Q: What does MS2 give for ordered WGe0.75Si1.25 in #38?
A: The density of states within about 0.4 eV of the Fermi energy is 0.174 states/eV per atom.

Q: What does DFT-LDA give for barium incorporated on the magnesium sublattice (Ba_Mg) in MgRh2 in #227 (1-in-8 replacement)?
A: The density of states within about 0.4 eV of the Fermi energy is 0.996 states/eV per atom.

Q: What does rVV10 give for neutral interstitial oxygen (O_i) in LaGeI in #164 (24 atoms/cell)?
A: The density of states within about 0.4 eV of the Fermi energy is 0.285 states/eV per atom.

Task: estimate the HSE06+D3 result for an isolated sheet of WMoSe2Te2 in #12 (layer number N = 1) (remark: doubtful).
Answer: IP 5.79 eV

Task: estimate the r2SCAN meta-GGA result for HfTa2Nb2(10-10) surface in #166 (10.9 Å thick).
Answer: E_vac − E_F 3.69 eV

Q: What does r2SCAN meta-GGA give for a film, in (110) orientation, of Sc2NiAl (roughly 9 angstroms thick)?
A: The E_vac − E_F is 3.74 eV.

Task: estimate the WC result for Mg3WRh4(100) surface in #139 (10.9 Å thick).
Answer: calculated VBM–CBM gap 0.00 eV

Task: estimate the rev-vdW-DF2 result for platinum incorporated on the palladium sublattice (Pt_Pd) (site 2 of 3) in Zr3Pd4 in #148 (1-in-16 replacement).
Answer: density of states within about 0.4 eV of the Fermi energy 0.788 states/eV per atom

Q: What does r2SCAN+rVV10 give for the neutral yttrium vacancy (V_Y) in YMnGe in #62 (24 atoms/cell)?
A: The density of states within about 0.4 eV of the Fermi energy is 0.539 states/eV per atom, the spin polarization ratio near the Fermi energy is 4.69 %, the total spin moment per cell is 1.151 μB and the max. atomic spin moment m_s is 4.059 μB.

Q: What does DFT (PBEsol) give for the neutral nickel vacancy (V_Ni) in Fe3PtPd2Ni2 in #8 (vs. pure elements, 32 atoms/cell)?
A: The E_f is 1.86 eV.

Q: What does HSE06 hybrid DFT give for 4H-ZnS in #186?
A: The calculated widest band gap in the vicinity of the Fermi level is 3.330 eV and the calculated E_LUMO − E_HOMO is 3.330 eV.
When it is measured, the band gap is 3.85 eV (4H).

Q: What does r2SCAN meta-GGA give for La2PtSe(11-20) surface in #194 (4.1 Å thick)?
A: The average nearest-neighbour interatomic distance is 2.821 Å, the film thickness measured between the outermost atomic centers is 2.257 Å and the shortest interatomic distance is 2.755 Å.

Task: estimate the HSE06 hybrid DFT result for phosphorus incorporated on the nitrogen sublattice (P_N) (next to 1 Ga, 2 Ge and 1 Zn) in Zn3Ga2Ge3N8 in #81 (1-in-16 replacement) (remark: doubtful: it includes the strain energy of another functional's geometry).
Answer: ΔE_sub 1.92 eV

Q: What does DFT (PBEsol) give for BaAgSi(100) surface in #71 (8.9 Å thick)?
A: The specific surface energy is 0.81 J m-2.

Task: estimate the HSE06 hybrid DFT result for the (0001) surface of K2Na2HgAs2 in R-3m (9.4 Å film).
Answer: EA 1.16 eV

Q: What does rev-vdW-DF2 give for the (11-20) surface of Ag5Al in P-3m1 (8.7 Å film)?
A: The calculated VBM–CBM gap is 0.00 eV.

Task: estimate the WC result for TlHF2 in #12 (remark: doubtful).
Answer: harmonic mean of the directional hole effective masses 3.085 m0

Task: estimate the DFT (PBEsol) result for Ti4AuInC2 in #187.
Answer: single-crystal elastic constant C33 288.5 GPa, single-crystal elastic constant C44 64.56 GPa, Poisson's ratio (Voigt–Reuss–Hill average) 0.284, longitudinal wave velocity of the polycrystalline aggregate 5.778 km s⁻¹, speed of sound (shear waves, polycrystal) 3.173 km s⁻¹ and θ_D from the mean sound velocity 436.1 K

Q: What does r2SCAN meta-GGA give for Ir substituting for Sn in Cu2SnTe3 in Cm (1 in 5)?
A: The unit cell dimension a is 7.451 Å, the length of lattice vector b is 12.82 Å, the c-axis lattice parameter is 4.344 Å, the ⟨d_NN⟩ (dopant site, 4-fold coordination) is 2.552 Å and the change in cell volume per atom is -2.640 %.

Task: estimate the PET-OMat-S (machine-learned potential) result for a neutral sulfur antisite on the tellurium site (S_Te) in Zn4S2SeTe in #25 (vs. pure elements, 32 atoms/cell).
Answer: E_f -0.79 eV

Q: What does HISS give for TaRhNiZn(100) surface in #119 (7.7 Å thick)?
A: The density of states within about 0.2 eV of the Fermi energy is 0.409 states/eV per atom.

Q: What does PET-OMAD-S+D3(BJ) (machine-learned potential) give for Mg2SeIBr in #12?
A: The polycrystalline shear modulus in the Voigt-Reuss-Hill approximation is 17.76 GPa, the modulus of elasticity (Hill average) is 44.78 GPa, the highest Gamma-point phonon wavenumber of the calculated cell is 321.8 cm-1, the formation energy referenced to the P-3m1 phases of Mg2SeI2 and Mg2SeBr2 is 0.350 meV atom⁻¹ and the Poisson's ratio (Voigt–Reuss–Hill average) is 0.261.

Task: estimate the MACE-MPA-0 (machine-learned potential) result for ZrTiGe2O8 in #82.
Answer: polycrystalline shear modulus in the Voigt-Reuss-Hill approximation 67.37 GPa, modulus of elasticity (Hill average) 180.7 GPa, formation energy referenced to the I41/a phases of ZrGeO4 and TiGeO4 19.39 meV atom⁻¹, Poisson's ratio (Voigt–Reuss–Hill average) 0.341, longitudinal wave velocity of the polycrystalline aggregate 7.098 km s⁻¹ and speed of sound (shear waves, polycrystal) 3.487 km s⁻¹

Task: estimate the rev-vdW-DF2 result for Ir5Rh4(001) surface in #71 (22.8 Å thick).
Answer: calculated VBM–CBM gap 0.00 eV

Q: What does r2SCAN+D3(BJ) give for InSiS3 in #162?
A: The harmonic mean of the directional hole effective masses is 1.643 m0.

Q: What does HSE06 hybrid DFT give for a (110) film of Ta2NbRu2Cu (about 8 Å thick, with Ni for the outermost Ru)?
A: The E_vac − E_F is 4.02 eV.

Q: What does HSE12s give for rock-salt InSe(001) surface (14.5 Å thick) (remark: doubtful: it includes the strain energy of another functional's geometry)?
A: The specific surface energy is 0.22 J m-2.

Task: estimate the HSE06 hybrid DFT result for Mg3RhCu2(110) surface in #123 (4.4 Å thick).
Answer: E_vac − E_F 3.41 eV

Task: estimate the r2SCAN meta-GGA result for CrTi2ZrN4(11-20) surface in #160 (4.6 Å thick).
Answer: total magnetic moment per atom 0.42 μ_B/atom

Task: estimate the r2SCAN meta-GGA result for Ba2Pt2In(100) surface in #15 (10.1 Å thick).
Answer: average nearest-neighbour interatomic distance 2.883 Å, film thickness measured between the outermost atomic centers 8.771 Å and shortest interatomic distance 2.719 Å

Task: estimate the HSE06 hybrid DFT result for the neutral aluminum vacancy (V_Al) in ordered In0.5Al0.5S in #62 (32 atoms/cell).
Answer: calculated widest band gap in the vicinity of the Fermi level 0.803 eV, calculated E_LUMO − E_HOMO 0.000 eV, total spin moment per cell 1 μB and max. atomic spin moment m_s 0.138 μB

Task: estimate the HSE06 hybrid DFT result for CsAsF4 in #5.
Answer: formation energy from the elements -2.50 eV atom⁻¹